Calculated properties

An iron-on-sulfur substitution (site 1 of 3) in ZrS₃ (space group P2₁/m) (2.78% Fe) was studied in DFT (LDA), where its net μ_spin per cell equals 2 μB and its maximum site-projected spin moment equals 2.217 μB.
An aluminum-on-zinc substitution in Ba₂ZnNAs (space group P2₁/m) (1 in 8) was studied in DFT (PBEsol) (remark: doubtful), where its net μ_spin per cell equals 0.162 μB and its maximum site-projected spin moment equals 0.003 μB.